Computed values

formula  space group  system  method  remark  result
dried amorphous SiO2, with strained, exposed Si and 1.4 free OH per nm²  -  tricarbonyl(trimethylenemethane)ruthenium adsorbed on a full inhibitor layer of aniline (bound by aniline → C6H6N* + H*; 1.4 per nm²), less one molecule per cell,, 1.45 nm² cell  transition-state theory on optB88-vdW//r²SCAN+rVV10  not checked against measurements; one patch of a glass that a learned potential made; the slab has a lower form; with estimated vibrations  Arrhenius E$_a$ for molecular desorption at 250 °C 0.73 eV; log10[k$_{des}$,mol (s⁻¹)] at 150 °C 8.9; log10[k$_{des}$,mol (s⁻¹)] at 250 °C 10.6; log10[k$_{des}$,mol (s⁻¹)] at 350 °C 11.7
Rh  Fm-3m  free-standing 0.94 nm thick (110) film, 7 atomic layers  PBEsol on rescaled r²SCAN geometries  this method missed its lab check on elements' work functions  work function Φ 4.86 eV
Al–Sc co-doped polar o-phase Hf$_{0.5}$Zr$_{0.5}$O$_2$ (Pca2_1) with Al on 3.12% and Sc on 3.12% of cation sites, compensated by vacancies on 1.56% of O sites  -  fully relaxed (zero stress), one Hf$_{15}$Zr$_{15}$AlScO$_{63}$ SQS realization, single ferroelectric domain, Voigt axes 1 ∥ long lattice vector and 3 ∥ P counted from fluorite  PBEsol  not checked against measurements  stiffness tensor element c$_{44}$ 78 GPa; stiffness tensor element c$_{55}$ 74 GPa; stiffness tensor element c$_{66}$ 111 GPa
MoCp adsorbed on Mo/Si-terminated tetragonal MoSi2(110)  -  -  rev-vdW-DF2  -  shortest Mo–Si bond length between adsorbate and surface 2.37 Å; shortest bond from adsorbate Mo to surface Mo 2.50 Å; maximum Mo-C bond length within the adsorbate 2.38 Å; largest C-C bond length inside the adsorbate 1.43 Å
reduced-density amorphous InGaZnO$_4$ (ρ = 5.24 g cm⁻³)  -  O atom (bonded to 2 In, 1 Ga and 1 Zn; 3.07 Å from the defect) at an O vacancy holding two H (charge +2; as one H on metal and a hydroxyl; the missing O was bonded to 2 In and 2 Zn; nearest metals In at 2.0 Å, In at 2.2 Å, Zn at 2.2 Å, Zn at 2.3 Å and Ga at 3.4 Å)  HSE06 on r²SCAN geometries  such values missed their lab check; a learned potential made the glass; the sign means little, as η is near 1  ¹⁷O NMR quadrupolar coupling parameter C_Q 2.44 MHz
gas-phase reaction Sb(OiPr)3 → Sb(OH)(OiPr)2 + propene  -  -  PBE0-D3(BJ)  not checked against measurements  single-step enthalpy barrier at 298 K 236.1 kJ mol⁻¹; entropy change from reactants to transition state at 298 K and 1 bar, one step 3 J/(mol K)
a-InZnO (In:Zn = 1:1)  -  Zn atom (bonded to 4 O; 2.64 Å from the defect) at interstitial H (charge +1; as a hydroxyl; nearest metals Zn at 2.4 Å, In at 2.5 Å, Zn at 2.6 Å, In at 2.7 Å and Zn at 2.7 Å)  r²SCAN  such values missed their lab check; a learned potential made the glass; includes a lasting rearrangement of the glass  ⁶⁷Zn NMR quadrupolar coupling parameter C_Q 18.9 MHz; asymmetry parameter of the nuclear quadrupole interaction 0.52
bare Ru(0001) surface  -  reaction Ta(NMe2)5 → Ta(NMe2)4* + NMe2* (Ta(NMe2)5 = pentakis(dimethylamido)tantalum) at a full inhibitor layer of acetylacetone (enol) (bound by Hacac → C5H7O2* + ½ H2; 2.5 per nm²), less one molecule per cell,, slab cell with a surface area of 1.57 nm²  optB88-vdW//r²SCAN+rVV10  not checked against measurements; a product has no bond to the surface, and might desorb  reaction energy from the separated reactants to the adsorbed products -0.13 eV
monoclinic hafnium dioxide  -  $\mathrm{P_{i}}$ defect  HSE06  a lower state may be missing; the host's gap may be too narrow; this method missed its lab check  (1+/3+) defect level above the top of the valence band 3.60 eV; (1+/3+) defect level below the bottom of the conduction band 2.08 eV; (1−/1+) defect level above the top of the valence band 4.17 eV; (1−/1+) defect level below the bottom of the conduction band 1.51 eV; (3−/1−) defect level above the top of the valence band 4.48 eV; (3−/1−) defect level below the bottom of the conduction band 1.21 eV
gas-phase dissociative ionization e⁻ + c-C5F10 → C5F9⁺ (SMILES F[C]1C(F)(F)C(F)(F)C(F)(F)C1(F)F) + F + 2 e⁻  -  parent molecule: decafluorocyclopentane  B2GP-PLYP-D3(BJ)//ωB97X-D3(BJ)  this method's mean absolute error is over its lab check's limit  0 K thermochemical threshold energy 14.80 eV
Zn(C2H5)(dmap) adsorbed on Cu(111)  -  dmap: 1-dimethylamino-2-propoxide  optB88-vdW//rev-vdW-DF2  the same calculation in rev-vdW-DF2 missed its lab check  adsorption energy (negative values indicate binding) -1.69 eV; formation energy relative to Zn(s), CH$_4$(g), H$_2$O(g), NH$_3$(g) and H$_2$(g) 4.59 eV
6-cation-layer rutile (P42/mnm) TiO$_2$(101) slab in vacuum  -  relaxed in-plane lattice parameters, as-cut surface areas, clean surfaces  one-shot HSE06 on r²SCAN+rVV10 orbitals and geometries  not checked against measurements; these methods wrongly put other TiO2 phases below rutile  relative energy with respect to the bulk rutile phase (P42/mnm) 286.8 meV per cation
elemental silicon  -  $\mathrm{Ta_{Si}}$ defect, most stable geometry for each charge state  DD-r²SCAN  -  relaxation volume for q = +1, E$_F$ at the VBM 1.3 Å³; relaxation volume (charge state +1, electron reservoir at the CBM) -1.5 Å³; sensitivity of the defect formation energy to biaxial tensile strain in the (001) plane, charge state +1, electron chemical potential at the VBM -10 meV/%; dE_f/dε for uniaxial stress ∥ [110] (ε > 0 in tension, q = +1, E$_F$ = E$_{VBM}$, min. over orientations) -65 meV/%; max. dE_f/dε over orientations (uniaxial stress ∥ [110], tensile ε > 0, q = +1, E$_F$ = E$_{VBM}$) 55 meV/%
pristine Co(0001)  -  surface Co atom (bonded to 9 Co, and to Cl of the adsorbate; level with the adsorbate-free surface's top heavy atom; one of 2 alike) beside reacted ClF3 (split into Cl (on Co) and 3 × F (on Co)), adsorbed at an areal density of 1.19/nm²  r²SCAN ΔSCF on r²SCAN+rVV10 geometries  its lab check passed, but had no case like this; its calibration, in a metal, may not carry over; other products may be lower; about the mean of a spin-split line  Co 2p3/2 BE (vs. E$_F$, one-point calibration to experiment) 778.22 eV
Ta adatom on bcc Mo(100), one per surface cell  -  in-plane cell area 159 Å²  LAK + Boltzmann transport  the same calculation in r2SCAN missed its lab check; the bare face reconstructs in this cell  complement of the specularity parameter, 1 - p (0 for specular scattering) 0.717; thickness-normalised excess resistivity Δρ·d for one surface of a thick film 9.64 μΩ cm nm; effective diffuse-scattering area per defect 13.3 Å²; increase in ρt over the clean surface, normalized to 1 defect per nm² 1.79 μΩ cm nm
(0001)-oriented β-Si$_3$N$_4$ with 6.0 NH$_2$ and 6.0 NH surface species per nm²  -  band of the antisymmetric Si-N stretch of NH bonded to two Si (mixed with the bend of NH bonded to two Si; one mode per cell) at the reacting site after the step N-H* + Hf(NMe2)4 → N-Hf(NMe2)3* + HNMe2, A$_{cell}$ = 1.5 nm²  rev-vdW-DF2  not checked against measurements; the product may have lower forms  integrated IR absorption intensity per cell, polarised along the surface normal 1.2 km/mol
bare Pt(111) surface  -  bis(cyclopentadienyl)ruthenium adsorbed, A = 1.07 nm², P = 10 Pa  transition-state theory on r²SCAN+rVV10  crowded by its periodic images; its electronic state is in doubt; the adsorbed molecule has a nearly broken bond  log10(equilibrium coverage) of the molecularly adsorbed species at 250 °C, as a fraction of sites and with reactions neglected 0.0
gas-phase dissociative ionization e⁻ + ZnMeEt → ZnEt + CH3⁺ + 2 e⁻  -  -  PBE0-D3(BJ)//ωB97X-D3(BJ)  not checked against measurements  0 K thermochemical threshold energy 12.96 eV
CuAu-ordered GaAlAs$_2$  -  $\mathrm{Ge_{Ga}}$ defect, ordered phase of the alloy, optimal growth conditions for incorporation, chemical potentials of 0 eV (Ge) and -0.79 eV (Ga) relative to their elemental references  r²SCAN with HSE06 band edges  not checked against measurements  formation energy at the VBM for charge state +1 -0.52 eV; formation energy at the VBM for charge state -1 2.94 eV; defect formation energy with E$_F$ halfway between the VBM and CBM 0.41 eV
substitutional P at the Al site of the Σ5 (310)[001] symmetric tilt grain boundary in CsCl-type RhAl  -  area per solute atom of 0.84 nm²  RPBE  not checked against measurements  Rice-Wang ΔW$_{sep}$ per solute, no solute migration to a better surface site after cleavage (< 0 embrittling) -0.62 eV
wolfram  Im$\bar{3}$m  exchange of a solute Zr atom with a neighboring W vacancy, migration path of 2.74 Å, initial-to-final site vector (0.5, 0.5, 0.5) in crystal coordinates  RPBE + a wind-force scattering model  the same calculation in r2SCAN missed its lab check; its sign is often wrong in transition metals  electron-wind coefficient K = Z*$_{wind}$ ρ for current along the jump (negative for a push along the electron flow) 50 uOhm cm
zinc monoxide  -  $\mathrm{Pd_{Zn}}$ defect, M$_{tot}$ = 2 μ_B at q = +2, M$_{tot}$ = 3 μ_B at q = +1  HISS  a lower electronic state was found; from an extrapolated curve; such values missed their lab check  Franck–Condon shift d$_{FC}$ in charge state +2, from the geometry of charge state +1 1.58 eV
aluminium nitride  -  $\mathrm{V_{N}}$–$\mathrm{C_{N}}$ complex, charge +1, spin 1/2, about Cs symmetry, nucleus: Al with 2 N at 1.84 Å and 1 C at 1.85 Å, 3.47 Å from the atom with the most spin  DD-PBE0 on HSE06 geometries  the isotropic part lacks core polarization  ²⁷Al isotropic hyperfine coupling constant -21.6 MHz; ²⁷Al dipolar hyperfine coupling b (A$_∥$ = a$_{iso}$ + 2b) 3.87 MHz
N-doped Pca2₁ HfO$_2$ with N substituting on 3.12% of the anion sublattice and compensating O vacancies on 1.56% of O sites  -  unstrained Hf$_{32}$O$_{61}$N$_2$ supercell  r²SCAN+rVV10  not checked against measurements  average high-frequency dielectric constant ε$_∞$ 4.80
amorphous MgSiO$_3$ network  -  reaction Si-O + H2O → Si-OH + H-O of one molecule with one Si-O bond, one typical site, d(Si–O) = 1.61 Å, ∠Si–O–X = 82°, 99° and 113° to this bond, attacked Si coordination 4 O, leaving O coordination 1 Si + 3 Mg  PBE0-D3(BJ) on r²SCAN+rVV10 geometries  a learned potential made the glass; the attacked bond doesn't fully break  theoretical transition-state band gap at Γ 6.23 eV; theoretical zone-center band gap of the reacted supercell 6.23 eV
TaC  Fm-3m  (111) surface, 15.5 Å slab, with a stepped cut in a cell of 6.31 × 6.31 Å at 60°, on one of the slab's two faces, for the Ta atom 2.07 Å below the outermost atom  r²SCAN  -  partial charge from Bader analysis 2.05 e; minimum Ta-C distance 2.215 Å
a-In–Ga–Zn–O with cation ratio In:Ga:Zn = 5:1:6  -  O atom (bonded to 2 In and 2 Zn; 3.67 Å from the defect) at interstitial H (charge -1; as a hydroxyl; nearest metals Zn at 2.1 Å, In at 2.4 Å, Zn at 2.5 Å, Zn at 2.6 Å and Zn at 2.9 Å)  LAK on r²SCAN geometries  such values missed their lab check; a learned potential made the glass; the structure isn't a minimum in HSE06; it may ionize in a larger cell; metals trap two of the electrons, and in HSE06 such forms are almost never as stable as charge +1; includes a lasting rearrangement of the glass  ¹⁷O NMR quadrupolar coupling parameter C_Q 2.09 MHz
gas-phase ion-pair formation e⁻ + ZnEt(OEt) → ZnEt⁺ + OEt⁻ + e⁻  -  -  PBE0-D3(BJ)//ωB97X-D3(BJ)  not checked against measurements  0 K thermochemical threshold energy 8.97 eV
a-In–Ga–Zn–O with cation ratio In:Ga:Zn = 4:2:3  -  O atom (bonded to 3 In and 1 Zn; 3.49 Å from the defect) at an O vacancy (charge +2; the missing O was bonded to 1 In, 2 Ga and 1 Zn; nearest metals In at 2.2 Å, Ga at 2.2 Å, Ga at 2.4 Å, Zn at 3.1 Å and Ga at 3.2 Å)  r²SCAN  such values missed their lab check; a learned potential made the glass; the structure isn't a minimum in HSE06  ¹⁷O NMR quadrupolar coupling parameter C_Q 2.76 MHz; asymmetry parameter of the nuclear quadrupole interaction 0.80
isolated neutral Zn–Tc atom pair  -  lowest electronic state found, relative to the separated-atom limit  scalar-relativistic CCSD(T)  not checked against measurements  interaction energy at a separation of 1.3 Å 36.61 eV; interaction energy at a separation of 1.4 Å 24.34 eV; interaction energy at a separation of 1.5 Å 16.01 eV; interaction energy at a separation of 1.6 Å 10.39 eV; interaction energy at a separation of 1.8 Å 4.313 eV; interaction energy at a separation of 2 Å 1.840 eV
Si$_3$Ge:Ga (P-4m2, 4.17% of Si sites, [Ga] = 1.5×10²¹ cm⁻³)  -  ordered alloy, periodic array of neutral dopants, site beside 2 Si and 2 Ge, at the undoped r2SCAN lattice, site symmetry mm2, no spin-orbit coupling  HSE06 on r²SCAN geometries  not checked against measurements; another form is close in energy, and other methods may prefer it  energy of the conduction valley at 0.33 of the way from Γ to Z relative to the band edge (undoped host) 0.180 eV; change on doping in the energy of the conduction valley at 0.33 of the way from Γ to Z relative to the band edge 0.001 eV
one Ta atom on free-standing monolayer h-BN with a six-atom hole (one ring) whose 6 rim atoms each carry one H  -  where it lands, in a periodic sheet of 72 atoms  HSE06+rVV10 on r²SCAN+rVV10 geometries  -  HOMO energy relative to the vacuum level on the atom's side -4.30 eV; lowest unoccupied level relative to vacuum on the atom side -2.24 eV